DFT results

formula, case, functional, remark, result
"freestanding HfO2 membrane with (100) faces and 6 cation layers, derived from the antipolar orthorhombic Pbca polymorph", "clean surfaces, biaxial strain ε = -3%, indices of the 10.0 × 5.2 × 5.0 Å bulk cell", r2SCAN+rVV10, not checked against measurements; it may have no barrier to the lower form; only metastable, "E_surf (mean of both faces, relative to the equally strained crystal) 2.43 J/m2; ΔE vs. unstrained bulk m-phase (P21/c) 737.2 meV per cation; excess energy over the most stable geometry identified for the same slab 7 meV per cation; magnitude of the vacuum-level step across the film 0.00 eV"
"free-standing Hf0.5Zr0.5O2 slab (parent phase: polar orthorhombic Pca21, orientation: (100), cation layers: 6)", "polar axis: c, cation order: alternating Hf/Zr planes, biaxial strain: -1.5%, adsorbates: none", r2SCAN on r2SCAN+rVV10 geometries, not checked against measurements, "E_surf (mean of both faces, relative to the equally strained crystal) 1.62 J/m2; ΔE vs. unstrained bulk m-phase (P21/c) 499.7 meV per cation; ΔE_bulk of the parent crystal at the same strain vs. the strain-free m-phase (P21/c) 82.1 meV per cation; vacuum level on the side the polarization points toward minus that on the opposite side -0.20 eV"
a free-standing (011) film of 8 cation layers cut from monoclinic (P21/c) ZrO2, with 1 × (O added as a peroxide) on each face per 38 Å² cell, PBEsol on r2SCAN+rVV10 geometries, not checked against measurements, "E_surf (mean of both faces, relative to the crystal and free O2 at 0 K) 1.49 J/m2; excess energy over the bulk monoclinic (P21/c) polymorph and free O2 molecules at 0 K 440.9 meV per cation; energy to add oxygen from O2 to the adsorbate-free film as peroxide, per added atom (negative if downhill) -0.001 eV; magnitude of the vacuum-level step across the film 0.01 eV"